Cd2Hg3Zn2Te7 (space group Cm), neutral Te vacancy (site 3 of 7), 42-atom supercell, elemental reference states; r2SCAN meta-GGA; defect formation energy 1.8 eV
Fr2ThI6 (space group P-3m1); r2SCAN meta-GGA; theoretical band gap 3.5 eV